tetragonal MgSr2Ba (P4mm), on the lattice of BaSr2Zn by GGA-PBEsol -> electrical resistivity at 300 K 63.3 micro-ohm cm
trigonal Mo3Ti2Nb4 (P-3m1) by r²SCAN -> electrical resistivity at 300 K 41.9 micro-ohm cm
orthorhombic AlW3Mo4 (Pmmm), on the lattice of Ta4W3Al by r²SCAN -> electrical resistivity at 300 K 43.7 micro-ohm cm
K (Im-3m), +2% biaxial strain in the (001) plane, other dimensions held by GGA-PBEsol -> electrical resistivity at 300 K 7.5 micro-ohm cm; vs experiment: unstrained K (Im-3m): resistivity = 6.3 μΩ cm (273 K)
rhombohedral WV4 (R-3m) by GGA-PBEsol -> electrical resistivity at 300 K 18.6 micro-ohm cm
monoclinic Cu3Pd2 (C2/m) by r²SCAN -> electrical resistivity at 300 K 2.8 micro-ohm cm
NbV2Mo (F-43m) by r²SCAN -> electrical resistivity at 300 K 18.6 micro-ohm cm
rhombohedral Zr2CAs (R3m), on the lattice of Ti2CAs by r²SCAN -> electrical resistivity at 300 K 28.0 micro-ohm cm
tetragonal Al4Cu2Ni (I4/mmm) by GGA-PBEsol -> electrical resistivity at 300 K 6.5 micro-ohm cm
orthorhombic SnLa3N (Imm2) by GGA-PBEsol -> electrical resistivity at 300 K 113.5 micro-ohm cm
Mg4LiAg2 (R-3m), on the lattice of Mg4PdAg2 by r²SCAN -> electrical resistivity at 300 K 6.2 micro-ohm cm
Hf2Nb2CN2 (Imm2) by GGA-PBEsol -> electrical resistivity at 300 K 34.8 micro-ohm cm
tetragonal Mo2VTa3 (P4/mmm) by GGA-PBEsol -> electrical resistivity at 300 K 12.1 micro-ohm cm
Cu2In (Fd-3m) by GGA-PBEsol -> electrical resistivity at 300 K 7.2 micro-ohm cm
orthorhombic MoNb2Hf (Immm) by r²SCAN -> electrical resistivity at 300 K 22.2 micro-ohm cm
orthorhombic AuPtNb2 (Cmmm) by r²SCAN -> electrical resistivity at 300 K 12.8 micro-ohm cm